{"formula": "gas-phase reaction CH3NCNCH3 → CH3NCN + CH3", "xc": "a collision-limit estimate on CCSD(T)//PBE0-D3(BJ) with Lindemann falloff", "remark": "not checked against measurements", "log k upper limit (base 10, k in s⁻¹) at 300 °C and 100 Pa N2": -7.6}
{"formula": "gas-phase reaction Rh(C2H4)2(acac) → Rh(C2H4)2 + acac", "case": "acac: acetylacetonate", "xc": "a collision-limit estimate on PBE0-D3(BJ) with Lindemann falloff", "remark": "not checked against measurements", "log k upper limit (base 10, k in s⁻¹) at 300 °C and 100 Pa N2": -10.5}